Calculated properties

At the binary-encounter-Bethe (BEB) theory on Hartree-Fock orbitals with an ωB97M-V threshold level, gaseous BMe(NMe3) (name: methyl(trimethylamine)boron) (remark: not checked against measurements) shows a total electron ionization cross section at 50 eV of 15.9 Å², a total electron ionization cross section at 70 eV of 16.5 Å², a total electron ionization cross section at 100 eV of 15.9 Å², a total electron ionization cross section at 200 eV of 12.3 Å², a total electron ionization cross section at 500 eV of 7.14 Å² and a total electron ionization cross section at 1000 eV of 4.31 Å².

According to binary-encounter-Bethe (BEB) theory on Hartree-Fock orbitals with an ωB97M-V threshold, gaseous TiF(NMe2) (name: (dimethylamido)fluorotitanium) (remark: not checked against measurements; Hartree-Fock's electronic state may differ from DFT's) has a total electron ionization cross section at 50 eV of 11.0 Å², a total electron ionization cross section at 70 eV of 12.0 Å², a total electron ionization cross section at 100 eV of 11.9 Å², a total electron ionization cross section at 200 eV of 9.90 Å², a total electron ionization cross section at 500 eV of 6.03 Å² and a total electron ionization cross section at 1000 eV of 3.72 Å².

At the binary-encounter-Bethe (BEB) theory on Hartree-Fock orbitals with an ωB97M-V threshold level, gaseous Bi(OtBu) (name: (tert-butoxo)bismuth) (remark: not checked against measurements) shows a total electron ionization cross section at 50 eV of 15.9 Å², a total electron ionization cross section at 70 eV of 16.7 Å², a total electron ionization cross section at 100 eV of 16.1 Å², a total electron ionization cross section at 200 eV of 12.6 Å², a total electron ionization cross section at 500 eV of 7.30 Å² and a total electron ionization cross section at 1000 eV of 4.40 Å².

According to binary-encounter-Bethe (BEB) theory on Hartree-Fock orbitals with an ωB97M-V threshold, gaseous MoO(acac) (name: (acetylacetonato)oxomolybdenum) (remark: not checked against measurements; Hartree-Fock's electronic state may differ from DFT's; a ground state's spin is unsure) has a total electron ionization cross section at 50 eV of 17.7 Å², a total electron ionization cross section at 70 eV of 19.3 Å², a total electron ionization cross section at 100 eV of 19.4 Å², a total electron ionization cross section at 200 eV of 16.0 Å², a total electron ionization cross section at 500 eV of 9.74 Å² and a total electron ionization cross section at 1000 eV of 5.99 Å².